First-principles data

crystal & symmetry & case & method & remark & result \\
\hline
WMo3N4 & P-3m1, no. 164 & neutral molybdenum vacancy (VMo) (site 2 of 2), 32-atom cell & PBE & - & density of states within about 0.4 eV of the Fermi level 0.394 states/eV per atom \\
rock salt ScAs & Fm-3m, no. 225 & neutral scandium antisite on the arsenic site (ScAs), 32-atom cell & r2SCAN & - & density of states within about 0.4 eV of the Fermi level 0.308 states/eV per atom \\
WCo3 & Pmmm, no. 47 & - & PBEsol & - & density of states within about 0.4 eV of the Fermi level 1.111 states/eV per atom; spin polarisation near the Fermi level -23.76 %; largest spin moment on one atom 1.330 μB \\
R8 Ge & R-3 & P substituting for Ge (site 2 of 2), 1 in 32 & vdW-DF-C09 & - & density of states within about 0.4 eV of the Fermi level 0.187 states/eV per atom \\
YRu3B2 & P6/mmm & - & LAK & - & density of states within about 0.4 eV of the Fermi level 0.647 states/eV per atom \\
tetragonal WSi2 & - & neutral interstitial nitrogen atom (N_i), 27-atom cell & PBEsol & - & density of states within about 0.4 eV of the Fermi level 0.154 states/eV per atom \\
Sn4GeSi3 & R3m, no. 160 & under +1% of biaxial strain in the (0001) plane & PBEsol & - & density of states within about 0.4 eV of the Fermi level 0.193 states/eV per atom \\
Hf3ZrN4 & P4/mmm, no. 123 & substitutional tantalum on the zirconium site (TaZr), 1 in 4 & PBE & - & density of states within about 0.4 eV of the Fermi level 0.329 states/eV per atom \\
CuInSnO4 & Imma, no. 74 & - & rSCAN & - & density of states within about 0.4 eV of the Fermi level 0.186 states/eV per atom; spin polarisation near the Fermi level -64.75 %; largest spin moment on one atom 0.257 μB \\
V3C2F & P-4m2, no. 115 & - & PBEsol & - & density of states within about 0.4 eV of the Fermi level 0.883 states/eV per atom; spin polarisation near the Fermi level 12.81 %; largest spin moment on one atom 0.543 μB \\
W2AlN & P63/mmc & neutral Al vacancy, 32-atom cell & PBEsol & - & density of states within about 0.4 eV of the Fermi level 0.540 states/eV per atom \\
Li3Ag5 & P3m1, no. 156 & substitutional zinc on the silver site (ZnAg) (site 4 of 5), 5% Zn & PBE & - & density of states within about 0.4 eV of the Fermi level 0.307 states/eV per atom \\
AlCu & P4/mmm, no. 123 & - & PBEsol & - & density of states within about 0.4 eV of the Fermi level 0.302 states/eV per atom \\
Hf2CN & R-3m, no. 166 & neutral nitrogen vacancy (VN), 32-atom cell & r2SCAN & - & density of states within about 0.4 eV of the Fermi level 0.218 states/eV per atom \\
WTiSe2Te2 & P-6m2, no. 187 & neutral selenium antisite on the tellurium site (SeTe), 24-atom cell & rev-vdW-DF2 & - & density of states within about 0.4 eV of the Fermi level 0.448 states/eV per atom \\
Ga4AsSb3 & R3m, no. 160 & - & r2SCAN+D3(BJ) & - & density of states within about 0.4 eV of the Fermi level 0.033 states/eV per atom \\
V2AlC MAX phase & - & - & LDA & - & density of states within about 0.4 eV of the Fermi level 0.557 states/eV per atom \\
MgCuO2 & I41/amd, no. 141 & neutral copper vacancy (VCu), 32-atom cell & LDA & - & density of states within about 0.4 eV of the Fermi level 0.361 states/eV per atom \\
TiAu4 & I4/m, no. 87 & substitutional tantalum on the titanium site (TaTi), 16.7% Ta & optB88-vdW & doubtful & density of states within about 0.4 eV of the Fermi level 0.529 states/eV per atom \\
V2CN & P4/mmm, no. 123 & substitutional tungsten on the vanadium site (W_V) (next to 4 C and 2 N), 1 in 16 & r2SCAN & - & density of states within about 0.4 eV of the Fermi level 0.662 states/eV per atom \\
Ti2NbTa2C5 & R3m, no. 160 & - & r2SCAN & - & density of states within about 0.4 eV of the Fermi level 0.294 states/eV per atom \\
BaPtP & P213, no. 198 & neutral platinum vacancy (VPt), 24-atom cell & LDA & - & density of states within about 0.4 eV of the Fermi level 0.399 states/eV per atom \\
Hf7ZrCN7 & P1 & Cl substituting for N (site 1 of 7), 1 in 14 & r2SCAN & - & density of states within about 0.4 eV of the Fermi level 0.242 states/eV per atom \\
ZrN & P63/mmc, no. 194 & neutral zirconium vacancy (VZr), 36-atom cell & optB88-vdW & - & density of states within about 0.4 eV of the Fermi level 0.287 states/eV per atom \\